Calculated properties

Calculations on Co(111) surface [Fm-3m] (film thickness 14.0 Å) with PBEsol yield a density of states within about 0.2 eV of the Fermi level of 1.091 states/eV per atom, a spin polarisation near the Fermi level of -72.33 %, a largest spin moment on one atom of 1.682 μB and an orbital moment of the most magnetic element of 0.070 μB. With r²SCAN+SOC, we obtain for the V-Cd-Ir compound V8CdIr7 [Fmmm] (two dopants in close proximity) a density of states within about 0.4 eV of the Fermi level of 0.865 states/eV per atom. Experiment gives TiNiO3 (R-3) a formation enthalpy of -1202.4 kJ/mol (298 K). With PBEsol, we obtain for TiNiO3 [R3c] (remark: not the ground state) a formation energy of -2.2 eV/atom. With r²SCAN, we obtain for MnHfF6 [R-3] (remark: doubtful) an electron effective mass of 1.32 m_e. Calculations on a (100) slab of BeZnSn2As4 (beryllium zinc tin arsenide) [I-42m] (film thickness 11.5 Å) with HSE06 yield an ionization potential of 4.6 eV. With r²SCAN, we obtain for Zr substituting for La in LaF3 [P63/m] (1 in 12) a lattice constant a of 6.245 Å, a lattice constant c of 3.828 Å, a mean distance from the doped site to its 9 nearest neighbours of 2.315 Å and a change in volume per atom of -2.007 %. With MACE-MPA-0 (machine-learned potential), we obtain for PtSe2 (platinum selenide) [Pa-3] a bulk modulus of 93 GPa. Calculations on AlGa4N3As2 [P1] with SCAN (remark: doubtful: it includes the strain energy of another functional's geometry) yield a formation energy of -0.4 eV/atom. With LDA, we obtain for BiIn2P(110) surface [I-42d] (film thickness 8.9 Å) a surface energy of 0.5 J/m2. Calculations on the (11-20) surface of NaSmSe2 [R-3m] (4.2 Å film) with PBEsol yield a magnetic moment of 1.2 μB/atom. With PET-OMAD-S+D3(BJ) (machine-learned potential), we obtain for a two-dimensional crystal of InGa2Te3 (indium gallium telluride) [C2/m] (2 ML) a cleavage energy of 0.5 J/m2. With r²SCAN, we obtain for cobalt substituting for iron in RbFe2Te3 (rubidium iron telluride) [C222_1] (1 of 8 replaced) (remark: doubtful: the cells may differ in a second way, such as a distortion that only some of them made, so their differences needn't come from the stated change) a density of states within about 0.4 eV of the Fermi level of 0.423 states/eV per atom.